DFT results

r2SCAN predicts that TaNi$_3$ (Pmmn) has a bulk modulus K of 244 GPa. r2SCAN gives LuHg2 (P6/mmm) a bulk modulus K of 78 GPa. r2SCAN predicts that LiMgNi$_2$B$_2$ (P6$_2$22) (spin-paired calculation) has a bulk modulus K of 148 GPa. r2SCAN gives Na$_2$PdH$_4$ (I4/mmm) a bulk modulus K of 24 GPa. r2SCAN+rVV10 gives BiAlO$_3$ (R$\bar{3}$) a bulk modulus K of 51 GPa. r2SCAN gives Ca2AlSbO6 (P21/c) a bulk modulus K of 183 GPa. r2SCAN gives NiIrZnAl (R$\bar{3}$m) a bulk modulus K of 203 GPa. r2SCAN predicts that EuMnB4 (Cmmm) has a bulk modulus K of 160 GPa.